Relaxed structures from a DFT study of a kink in the B step (close-packed, with a triangular microfacet) on the (111) surface of Ni (Fm-3m); unreconstructed, from the vicinal (13 15 7) surface with kinks 8.6 Å apart and terraces 7.1 Å wide

They can include metastable forms, forms that only their symmetry keeps from distorting, and reference structures, such as a clean host or a free molecule. Many lattices were held, and may come from another functional.

A slab (73 Ni atoms, net moment 47.6 μB), relaxed in PBEsol:
73
Lattice="8.8267 0 0 1.6974 7.1454 0 0 0 23.8" pbc="T T F"
Ni 2.367 1.171 6.12
Ni 8.84 1.721 6.259
Ni 6.46 2.282 6.413
Ni 4.062 2.825 6.545
Ni 1.693 3.39 6.68
Ni 8.144 3.943 6.838
Ni 5.767 4.495 6.993
Ni 3.397 5.061 7.139
Ni 9.841 5.62 7.302
Ni 7.465 6.178 7.463
Ni 5.095 6.741 7.596
Ni 1.006 0.138 7.763
Ni 7.455 0.711 7.92
Ni 5.082 1.272 8.068
Ni 2.718 1.861 8.302
Ni 9.166 2.43 8.466
Ni 6.788 2.995 8.623
Ni 4.415 3.57 8.788
Ni 2.042 4.146 8.95
Ni 8.49 4.708 9.11
Ni 6.112 5.27 9.267
Ni 3.741 5.837 9.431
Ni 10.187 6.4 9.594
Ni 7.808 6.96 9.752
Ni 3.738 0.373 9.925
Ni 1.357 0.933 10.097
Ni 7.806 1.497 10.256
Ni 5.427 2.063 10.413
Ni 3.053 2.631 10.586
Ni 9.505 3.194 10.746
Ni 7.129 3.755 10.907
Ni 4.756 4.324 11.077
Ni 2.38 4.89 11.241
Ni 8.828 5.455 11.405
Ni 6.45 6.016 11.572
Ni 4.077 6.581 11.741
Ni 0 0 11.9
Ni 6.447 0.565 12.059
Ni 4.074 1.13 12.228
Ni 1.697 1.691 12.395
Ni 8.144 2.255 12.559
Ni 5.768 2.821 12.723
Ni 3.395 3.39 12.893
Ni 1.02 3.951 13.054
Ni 7.471 4.514 13.214
Ni 5.097 5.082 13.387
Ni 2.718 5.648 13.544
Ni 9.167 6.212 13.703
Ni 6.786 6.772 13.875
Ni 2.717 0.185 14.048
Ni 0.337 0.745 14.206
Ni 6.784 1.308 14.369
Ni 4.412 1.875 14.533
Ni 2.034 2.437 14.69
Ni 8.483 3 14.85
Ni 6.109 3.575 15.012
Ni 3.736 4.151 15.177
Ni 1.358 4.715 15.334
Ni 7.806 5.285 15.498
Ni 5.442 5.873 15.732
Ni 3.069 6.435 15.88
Ni 9.518 7.007 16.037
Ni 5.429 0.405 16.204
Ni 3.059 0.967 16.337
Ni 0.683 1.526 16.498
Ni 7.127 2.085 16.661
Ni 4.757 2.651 16.807
Ni 2.38 3.203 16.962
Ni 8.831 3.755 17.12
Ni 6.462 4.321 17.255
Ni 4.064 4.863 17.387
Ni 1.684 5.424 17.541
Ni 8.157 5.975 17.68

A slab (55 Ni atoms, net moment 36.6 μB), relaxed in PBEsol:
55
Lattice="8.8267 0 0 1.6974 7.1454 0 0 0 20.9" pbc="T T F"
Ni 7.453 6.247 6.157
Ni 5.107 6.801 6.294
Ni 1.027 0.217 6.449
Ni 7.461 0.747 6.582
Ni 5.09 1.322 6.714
Ni 2.71 1.878 6.869
Ni 9.161 2.432 7.031
Ni 6.792 2.994 7.165
Ni 4.408 3.553 7.325
Ni 2.035 4.117 7.489
Ni 8.489 4.674 7.627
Ni 6.094 5.216 7.796
Ni 3.719 5.787 7.95
Ni 10.174 6.351 8.113
Ni 7.809 6.937 8.338
Ni 3.733 0.362 8.495
Ni 1.355 0.927 8.657
Ni 7.811 1.504 8.824
Ni 5.438 2.085 8.974
Ni 3.057 2.645 9.135
Ni 9.508 3.206 9.298
Ni 7.135 3.769 9.459
Ni 4.749 4.329 9.624
Ni 2.373 4.893 9.788
Ni 8.828 5.454 9.963
Ni 6.446 6.01 10.135
Ni 4.075 6.576 10.288
Ni 0 0 10.45
Ni 6.449 0.569 10.612
Ni 4.078 1.135 10.765
Ni 1.696 1.691 10.937
Ni 8.151 2.252 11.112
Ni 5.775 2.816 11.276
Ni 3.389 3.376 11.441
Ni 1.016 3.939 11.602
Ni 7.467 4.5 11.765
Ni 5.087 5.06 11.926
Ni 2.713 5.642 12.076
Ni 9.169 6.219 12.243
Ni 6.791 6.783 12.405
Ni 2.715 0.208 12.562
Ni 0.35 0.794 12.787
Ni 6.806 1.358 12.95
Ni 4.43 1.93 13.104
Ni 2.035 2.471 13.273
Ni 8.49 3.028 13.411
Ni 6.116 3.592 13.575
Ni 3.732 4.151 13.735
Ni 1.363 4.713 13.869
Ni 7.814 5.267 14.031
Ni 5.434 5.823 14.186
Ni 3.063 6.399 14.318
Ni 9.497 6.928 14.451
Ni 5.418 0.345 14.606
Ni 3.071 0.898 14.743
